HSE06 predicts that K2La2SSe3 (space group No. 156) has a mean electron effective mass of 0.62 electron masses.

GLLB-SC gives Pb2Sn2TeS2Se (space group Cm) (remark: doubtful) a mean electron effective mass of 0.16 electron masses.